DFT results

* the reaction Mo((CH3)3CN)2(N(CH3)2)2* → Mo((CH3)3CN)2(N(CH3)2)* + N(CH3)2* on Mo(321) precovered with 9.0 NH per nm², 1.67 nm² cell: harmonic transition-state theory on r²SCAN+rVV10//rev-vdW-DF2 (remark: the same calculation in rev-vdW-DF2 missed its lab check on clean surfaces' barriers; the layer rearranges into a higher form than its reference, and a lower one may exist; it may split as it lands; the search may have missed a lower arrangement of the layer; may be too fast, as any rise to the separated fragments isn't counted) log10 k_f(200 °C) in s⁻¹ 9.3, log10 k_f(300 °C) in s⁻¹ 10.0, log10 k_f(400 °C) in s⁻¹ 10.5
* reaction Ru(PhEt)(chd)* → Ru(chd)* + PhEt* on Ru(10-15) precovered with 5.9 CO per nm², 1.69 nm² cell, PhEt: ethylbenzene, chd: 1,3-cyclohexadiene: harmonic transition-state theory on optB88-vdW//rev-vdW-DF2 (remark: the same calculation in rev-vdW-DF2 missed its lab check on clean surfaces' barriers; a bond is so stretched that an adsorbate may be little more than its pieces; an adsorbate's ring lies on the surface, and has nearly left its metal; may be too fast, as any rise to the separated fragments isn't counted) log10 k_f(200 °C) in s⁻¹ 12.2, log10 k_f(300 °C) in s⁻¹ 12.3, log10 k_f(400 °C) in s⁻¹ 12.4
* surface reaction CH2CH(CH)O(ads) + O(ads) → CHCH(CH)O(ads) + OH(ads) on Rh(100): harmonic transition-state theory on optB88-vdW//rev-vdW-DF2 (remark: the same calculation in rev-vdW-DF2 missed its lab check on barriers) lg(k_f/s⁻¹) at 200 °C, site-normalised, unit coverages 1.4, lg(k_f/s⁻¹) at 300 °C, site-normalised, unit coverages 3.4, lg(k_f/s⁻¹) at 400 °C, site-normalised, unit coverages 4.8, log10 of the reverse rate coefficient in s⁻¹ per surface site at 300 °C, for unit coverages of the reacting species 4.5
* reaction Ir(C2H4)2(Cp)* → Ir(C2H4)(Cp)* + C2H4* on Ir(111) precovered with 7.4 O per nm², 1.61 nm² cell: harmonic transition-state theory on r²SCAN+rVV10//rev-vdW-DF2 (remark: the same calculation in rev-vdW-DF2 missed its lab check on clean surfaces' barriers; the barrier may be far too high, as the path may not begin at the reactant's lowest pose; DFT didn't follow the whole path; may be too fast, as any rise to the separated fragments isn't counted) log10 k_f(200 °C) in s⁻¹ -0.8, log10 k_f(300 °C) in s⁻¹ 1.8, log10 k_f(400 °C) in s⁻¹ 3.6